Compound  Space group  Method  Energy of Mn²⁺'s emission from r2SCAN+U [eV]
MgS2O7  P-1  r²SCAN+U, scaled to measurement  2.01
CaIrO3-type MgGeO3  -  r²SCAN+U, scaled to measurement  1.85